First-principles data

(100)-oriented HfNb2IrO8 surface (Cmmm, No. 65), 10.2-Å-thick slab; PBEsol+DMFT; calculated band gap 0.00 eV
Nb2Pt2Ag3Pd5 (Cm, No. 8); DFT (r2SCAN); calculated band gap 0.00 eV